Calculated properties

| Compound | Space group | Case | Method | Theoretical band gap Eg [eV] | lab value |
|---|---|---|---|---|---|
| hexagonal cobalt carbodiimide (CoCN2) | P6_3/mmc | -2% (0001) biaxial strain | HSE06 | 0.00 | - |
| orthorhombic WTa | Pmm2 | - | PBEsol | 0.00 | - |
| cubic RuV3 | Pm-3n | same cell size and shape as V3Co | mBEEF | 0.00 | - |
| Sn2Pt2S4TeSe3 | Cm | - | rev-vdW-DF2 | 0.60 | - |
| Li4RaSb2 | R-3m | +1% biaxial strain in the (0001) plane, other dimensions held | PBEsol | 0.52 | - |
| orthorhombic Zn2CdSe3 | Imm2 | at a pressure of 1 GPa | HSE06 | 2.03 | - |
| hexagonal PdKCsGe2 | P-6m2 | - | DSH | 1.11 | - |
| cubic SnCuRhTi | F-43m | - | HSE06 | 0.30 | - |
| orthorhombic tin telluride (SnTe) | Pnma | at a pressure of 2 GPa | rev-vdW-DF2 | 0.00 | SnTe (NaCl type, Fm-3m) at ambient pressure: band gap 0.3 eV |
| AuCuAl | Ama2 | - | r²SCAN+SOC | 0.00 | - |
| monoclinic zinc thiogallate (ZnGa2S4) | C2/m | same cell size and shape as NiGa2S4 | BEEF-vdW | 1.10 | - |
| trigonal Zn3CdSe3Te | P3m1 | - | HSE06 | 0.70 | - |
| cubic Rb3AsSe4 | I-43m | - | DD-r²SCANH | 3.29 | - |
| monoclinic Ga2Cu2Se3S | C2 | at a pressure of 4 GPa | GW (G0W0 from HSE06) | 1.77 | CuGaS0.5Se1.5 (alloy, I-42d) at ambient pressure: optical gap 1.67 eV (absorption) |
| orthorhombic Al3CuNiCo | Amm2 | - | HSEsol | 0.00 | - |
| ScAg3As2O8 | C2/m | +3% uniaxial strain along [010], other dimensions held | TM | 0.93 | - |